SiH4 adsorbate on a dried a-SiO2 slab with strained, exposed Si and 1.4 free OH groups/nm², coverage 0.69 per nm², reacted: split into SiH3 (on O) and H (on Si), 1 Si-H bond opened
functional: ωB97M-V//r2SCAN+rVV10
remark: the same calculation in r2SCAN+rVV10 missed its lab check; one small patch, and a learned potential made the glass; the surface is metastable, as it has a lower form; other products may be lower
energy of reactive adsorption from the gas phase, negative for exothermic adsorption: -1.52 eV